Computed values

Compound & Space group & System & Method & Result & observed \\
\hline
Cr3Ir & Pm-3n & at 15 GPa & r2SCAN meta-GGA & lattice constant a 4.537 Å; density 12.38 g/cm3; mean nearest-neighbor separation 2.336 Å; smallest first-neighbour distance of iridium 2.536 Å; longest Ir bond length in the first coordination shell 2.536 Å; (V − V0)/V0 -4.360 % & Cr3Ir (A15, Pm-3n) at ambient pressure: a = 4.685 Å \\
orthorhombic Cu₂HgSiTe₄ & Pmn2₁ & - & DFT (PBEsol) & ΔEf -0.08 eV atom⁻¹ & - \\
rhombohedral Rb₃K₂LiSb₂ & R3̄m & - & r2SCAN meta-GGA & theoretical VBM–CBM gap 1.12 eV & - \\
HfCo7 & P-6m2 & - & r2SCAN meta-GGA & elastic stiffness c44 47.56 GPa; max. atomic spin moment ms 1.926 μB & - \\